Calculated properties

amorphous InGaZnO4 generated with a cooling rate of 3 K/ps, O atom (neighbours Ga at 1.80 Å (which has 4 O), Zn at 1.96 Å (4 O), In at 2.16 Å (5 O)), pristine, quenched model 1, 1 eV broadening, energies calibrated against the measured ZnO peak by r²SCAN with a full core hole (remark: not checked against measurements; a learned potential made the glass) -> O K-edge absorption cross section at the 1st of 6 peaks 0.87 Mb, O K-edge XAS intensity at the top of peak 2 of 6 (as a cross section) 0.87 Mb, O K-edge XANES peak cross-section (peak 3 of 6) 0.85 Mb, photoabsorption cross-section σ at O K-edge peak 4 of 6 0.44 Mb, photoabsorption cross-section σ at O K-edge peak 5 of 6 0.46 Mb, photoabsorption cross-section σ at O K-edge peak 6 of 6 0.45 Mb